First-principles data

We ran HSE06 (partly with r2SCAN force constants) + T-matrix and Boltzmann transport on Se on Ge's site in diamond-cubic Ge (Fd-3m) (charge +1, 1 unpaired electron, no free-carrier scattering, 1e20 defects/cm³) (remark: the same calculation in r2SCAN missed its lab check on dopants that give free carriers; leaves out scattering by the defect's spin or reorientation; from a small supercell, whose images affect the defect strongly) and found that its phonon thermal conductivity degradation (T = 300 K) is 40 % and its Δ(1/κ) at room temperature is 10 m K/kW.
When gaseous MoCpMe⁻ (doublet, anion of: (cyclopentadienyl)(methyl)molybdenum) is calculated with ωB97X-D3(BJ), the minimum Mo–C distance between central atom and ligand is 2.018 Å, the max. central atom-ligand distance d(Mo-C) is 2.386 Å and the C–Mo–Cp(centroid) angle is 170 degrees.
When gaseous MnCl (name: manganese monochloride) is calculated with B2GP-PLYP-D3(BJ)//ωB97X-D3(BJ) (remark: the quintet is spin-contaminated, so the true gap may differ much), the ΔE_elec (quintet minus septet) is 0.51 eV.
We ran r2SCAN with semicore states on an O atom (bonded to 3 In and 1 Zn at 2.15 to 2.29 Å) in underdense amorphous InGaZnO4 of density 5.53 g/cm³ (defect-free, quenched sample 1) (remark: such values missed their lab check; a learned potential made the glass) and found that its C_Q (e²qQ/h) of ¹⁷O is -1.29 MHz.
We ran ωB97M-V//ωB97X-D3(BJ) on gaseous TiF4(NCMe) (name: (acetonitrile)tetrafluorotitanium) and found that its cation relaxation energy (E_rearranged − E_neutral geometry) is -2.32 eV and its energy change of the anion on relaxation from the neutral geometry (anion consists of weakly bound fragments) is -1.58 eV.
We ran transition-state theory on r2SCAN+rVV10 on the reaction [C4H6O]H* + RuO4 → [C4H6O]ORuO2(OH)* at a full inhibitor layer of butanal (bound by butanal → C4H7O* + ½ H2; 3.8 per nm²) on bare Ru(0001) (1.57 nm² cell, gas at 10 Pa) (remark: not checked against measurements; its electronic state is in doubt; the adsorbed precursor is ionized, so this holds only at about one per cell; with estimated vibrations) and found that its activation energy of the reaction from the adsorbed state, from the local Arrhenius slope at 250 °C is 0.46 eV, its log10 of the forward prefactor in s⁻¹ at 250 °C, with the adsorbed state as the initial state is 11.4 and its log10[k(250 °C)/s⁻¹] for the adsorbed precursor state reacting is 6.9.
We ran LAK ΔSCF on r2SCAN geometries on an O atom (bonded to 1 Al at 2.00 Å, 2 W at 2.12 to 2.33 Å and 1 Hf at 2.28 Å; bonded to the added Al; 1.8 Å into the monoclinic HfO2(010) from the electrode's outer plane) at Al on Hf's site (3.0 Å into the monoclinic HfO2(010) from the electrode's outer plane) in a stack of W(110)/m-HfO2(010)/W(110) stack with 5.6 extra O atoms per nm² (remark: atoms' shifts narrowly missed their lab check; one small model of the interface) and found that its O 1s core-level shift (CLS) referenced to the same atom in the defect-free cell is -0.41 eV.
When the gas-phase reaction SiH3N(C(CH3)(NCH(CH3)2))(CH(CH3)2) → CH3CH(CH3)NC(CH3)NC(CH3)CH3 + SiH4 is calculated with PBE0-D3(BJ) (remark: not checked against measurements), the ΔH_rxn at 298 K is 139.4 kJ/mol and the reaction entropy ΔS at T = 298 K and p = 1 bar is 167 J/(mol K).
We ran transition-state theory on rev-vdW-DF2//r2SCAN+rVV10 on the reaction Mo(CO)6 → Mo(CO)5* + CO at a full inhibitor layer of acetic acid (bound by AcOH + OH* → C2H3O2* + H2O; 3.4 per nm²), less one molecule per cell, on a-SiO2 slab with 4.1 surface OH per nm² (1.45 nm² cell, gas at 10 Pa) (remark: not checked against measurements; one patch of a glass that a learned potential made; the slab has a lower form; with estimated vibrations) and found that its log10(net TOF / s⁻¹) at 150 °C, without competing reactions is -11.1, its log10(net TOF / s⁻¹) at 250 °C, without competing reactions is -8.9 and its log10(net TOF / s⁻¹) at 350 °C, without competing reactions is -7.4.
When interstitial H near the interface of Si4O5N2 on Si(001) (0.1 Å into the Si from interface 1, bonded to 1 N at charge +1, bonded to 1 Si at charge -1) is calculated with HISS (remark: one site in one model; one charge is only metastable; the same calculation in HSE06 missed its lab check), the (+1/0) charge transition level above the Si VBM is 1.53 eV.
We ran HSE06 on a substitutional Zn dopant (Zn_Si) in diamond cubic Si (Fd-3m) (in its lowest form at each charge) and found that its relaxation volume for q = -2, EF at the VBM is 2.2 Å^3, its defect relaxation volume in charge state -2 at EF = E_CBM is 7.9 Å^3, its sensitivity of the defect formation energy to biaxial tensile strain in the (001) plane, charge state -2, electron chemical potential at the VBM is -17 meV/% and its dE_f/dε (uniaxial stress ∥ [110], tensile ε > 0, q = -2, EF = E_VBM) is -8 meV/%.
We ran harmonic transition-state theory on RPBE//rev-vdW-DF2 on the reaction CO2* → CO* + O* on Si-terminated MnP-type RhSi(011) (axes b < a < c) and found that its log10(kf/s⁻¹) at 200 °C is 7.2, its log10(kf/s⁻¹) at 300 °C is 8.3, its log10(kf/s⁻¹) at 400 °C is 9.1, its log10 of the site-normalized backward rate constant in s⁻¹ at unit coverages, 300 °C is 11.0 and its log10 γ at 300 °C, γ = reaction probability per gas-surface collision is -7.4.
We ran r2SCAN on Cu–Al vacancy pair in trigonal Cu2Al3 (P-3m1) (remark: not checked against measurements; its lowest form is 2 × Cu vacancy plus Cu on Al's site; a lower path may exist) and found that its pressure derivative of the migration enthalpy, ∂Hm/∂p, for hops along c is 5.7 Å^3, its harmonic TST attempt frequency (Vineyard) for hops along c is 0.79 THz and its magnitude of the imaginary frequency at the saddle point along c is 2.4 THz.
We ran r2SCAN on r2SCAN+rVV10 geometries on reacted MeOH (split into CH3O (on Ta) and H (on Ta)) on Ta(110) (clean surface) (coverage 0.81 per nm²) (remark: other products may be lower) and found that its work function after adsorption is 4.38 eV.
When the reactant complex of the gas-phase protolysis WCl5 + CH3CH(CH3)OH → W(CH3CH(CH3)O)Cl4 + HCl (doublet) is calculated with ωB97X-D3(BJ), the H–Cl distance (bond formed in the reaction) is 2.65 Å and the Mayer bond order (MBO) of the H–Cl bond created during the reaction is 0.02.
We ran r2SCAN + Boltzmann transport with electron-phonon scattering on φ-AgIn2 (I4/mcm) (remark: this method missed its lab check on Hall coefficients for a constant mean free path) and found that its ordinary low-field Hall coefficient RH for B ∥ a at 295 K (negative for electrons) is -0.600 ×10⁻¹⁰ m³/C, its low-field ordinary Hall coeff. (295 K, B ∥ c, n-type negative) is -0.924 ×10⁻¹⁰ m³/C, its low-field ordinary Hall constant at 295 K, averaged over field directions (positive if hole-like) is -0.708 ×10⁻¹⁰ m³/C and its phonon-limited Hall mobility at 295 K from direction-averaged transport coefficients is 5.5 cm2/V·s.